DFT results

With r²SCAN+SOC, we obtain for Hf$_{4}$In$_{2}$CO (space group P$\bar{3}$m1, no. 164) a calculated VBM–CBM gap of 0.00 eV.
With DFT-PBEsol, we obtain for ordered Sr$_{0.5}$Ca$_{0.5}$O (space group I4$_{1}$/amd, no. 141) (+3% uniaxial strain along [110]) an elastic strain energy of 6.481 meV per atom and a uniaxial stress σ (positive in tension) of 4.505 GPa.
Calculations on CaIrSn (space group P4/nmm) with rev-vdW-DF2 yield a density of states within about 0.2 eV of the Fermi energy of 0.500 states/eV per atom.
With r²SCAN+D4, we obtain for Sr$_{2}$CaSbBr$_{3}$ (space group P4/mmm, no. 123) a mean clamped-ion dielectric constant of 4.366 and a directionally averaged long-wavelength refractive index of 2.090.
With DFT-PBEsol, we obtain for Mo4S7Te (space group R3m) a density of states within about 0.4 eV of the Fermi energy of 0.582 states/eV per atom.
Calculations on CaMg$_{5}$As$_{4}$ (space group P$\bar{3}$m1, no. 164) with PET-OMAD-S (machine-learned potential) yield a V/N of 21.9 A^3/atom.
Calculations on tin(II) telluride (space group P6$_{3}$/mmc, no. 194) with HSE03 yield a calculated VBM–CBM gap of 0.00 eV. Experiment gives SnTe (Fm-3m) a band gap of 0.18 eV.
With DFT-PBEsol, we obtain for Na$_{3}$YP$_{2}$O$_{8}$ (space group C2/m, no. 12) (remark: without LO-TO splitting) a highest phonon wavenumber at q = 0 (without LO–TO splitting) of 1127 cm^-1.
Calculations on ordered TiSi$_{0.75}$Ge$_{0.25}$ (space group Cm, no. 8) with DFT (LDA) yield a formation energy from the elements of -0.80 eV/atom.
Calculations on InMnGaF$_{6}$ (space group P312, no. 149) (-3% biaxial strain in the (0001) plane) with r²SCAN+rVV10 yield a magnetization M of 0.56 μ_B/atom.
Calculations on Ca$_{2}$Al$_{2}$Se$_{5}$ (space group P$\bar{3}$m1, no. 164) (+1% biaxial strain in the (0001) plane) with HSE06+D3 yield a minimum optical phonon frequency ω$_{min}$ at the Γ point (imaginary modes negative) of 36.28 cm^-1.
Calculations on HgS (space group R3m) with DFT-r2SCAN yield a crystal density of 7.412 g cm⁻³, a mean distance to the closest neighbouring atom of 2.566 Å, a cell parameter a of 4.194 Å, a c-axis length of 30.80 Å and a mean distance d$_{avg}$ of the 4 nearest atoms from the Hg site of 2.568 Å. As measured, HgS (cinnabar, P3121) has a density of 8.187 g/cm³ (298 K, X-ray density).